Calculated properties

compound	symmetry	functional	result
La5Bi4As	I4/mmm	r2SCAN+rVV10	reflectance at a wavelength of 450 nm 38 %; reflectance at a wavelength of 550 nm 37 %; reflectance at a wavelength of 633 nm 35 %; reflectance at a wavelength of 650 nm 36 %
Mg8SnBi2	C2/m	r²SCAN	elastic stiffness constant C11 77.6 GPa; elastic stiffness constant C12 23.3 GPa; elastic stiffness constant C13 35.8 GPa; elastic stiffness constant C22 75.0 GPa; elastic stiffness constant C23 27.7 GPa; elastic stiffness constant C33 47.2 GPa
CrB-type HfAl	-	r²SCAN	ρλ along the worst axis 21.1 ×10⁻¹⁶ Ω m²
Ca2Cu3AlGe4	P-4m2	r²SCAN	elastic stiffness constant C11 138 GPa; elastic stiffness constant C12 55.8 GPa; elastic stiffness constant C13 52.5 GPa; elastic stiffness constant C33 170 GPa; elastic stiffness constant C44 48.1 GPa; elastic stiffness constant C66 43.8 GPa